First-principles data

When ordered Sr0.5Ca0.5NpO4 [P2/c, no. 13] is calculated with DFT (r2SCAN), the valence-band separation Ev1 − Ev2 within the VBM spin channel is 0.00 eV.